orthorhombic ordered MnSi₀.₅Ge₁.₅ (Amm2); r²SCAN (remark: not the ground state; doubtful: the cell isn't fully relaxed); net spin moment 0.49 μB/atom
Mg-Eu compound Mg₂Eu, thin film exposing the (10-10) face, thickness: approx. 11 Å; BEEF-vdW; net spin moment 2.48 μB/atom
monoclinic Ni₂Pd₂Fe₆CoMn (Pm); PBEsol (remark: doubtful); net spin moment 1.31 μB/atom
Fe5CoNi4 (P4/m); r²SCAN; net spin moment 1.90 μB/atom